Q: What does GGA-PBE give for a 2D sheet of TaS2 (fixed TaSe2 cell) (remark: without LO-TO splitting)?
A: The highest Γ-point phonon frequency is 343 cm-1.

In experiments on SiC (β, F-43m), the formation enthalpy is -65.27 kJ/mol (298.15 K).
Q: What does r²SCAN give for SiC in P-6m2 (remark: doubtful: it includes the strain energy of another functional's geometry)?
A: The formation energy from the elements is 1.12 eV per atom.

Task: estimate the r²SCAN result for AlGaSc2O6 in P-6m2, no. 187.
Answer: lattice parameter a 3.255 Å, unit-cell edge length c 11.63 Å, calculated density 4.397 g cm⁻³, average nearest-neighbor distance 1.937 Å, shortest O–X distance (X in the first shell) 1.853 Å and largest O–ligand distance in the first coordination shell 2.131 Å

Task: estimate the GGA-PBE result for Bi2Ga3Au3 in Pmm2, no. 25 (fixed Au3Ga3Sb2 cell).
Answer: calculated band gap 0.00 eV

Task: estimate the TPSS result for GaInMn6C2 in P4/mmm, no. 123 ((001)-plane biaxial strain: +3%, cell clamped out of plane).
Answer: density of states within about 0.2 eV of the Fermi energy 0.756 states/eV per atom, spin polarization near EF -26.23 % and highest spin magnetic moment among all atomic sites 2.896 μ_B

Task: estimate the GFN1-xTB (tight binding) result for NiSi2 in Fm-3m, no. 225 (applied [001]–[110] shear of +5.4%).
Answer: elastic strain energy 2.813 meV atom⁻¹ and stress in shear 0.779 GPa

Q: What does GGA-PBEsol give for PdSe in P63/mmc, no. 194 (ε_[0001] = -1%, uniaxial)?
A: The average vF is 4.532 10⁵ m/s, the elastic strain energy is 0.426 meV atom⁻¹ and the stress along the uniaxial loading direction (positive for tension) is -0.946 GPa.

Q: What does PET-OMat-S (machine-learned potential) give for Sc2YN3 in I4/mmm, no. 139 ((001)-plane biaxial strain: +0.8%)?
A: The elastic strain energy is 1.849 meV atom⁻¹ and the half-trace of the in-plane stress tensor (compression negative) is 2.873 GPa.